Computed values

According to MACE-MPA-0 (machine-learned potential), a 2D form of PdPtTeSeS2 has an alloy formation energy referenced to the corresponding PdPtSe2S2 and PdPtTe2S2 sheets of -5.403 meV per atom.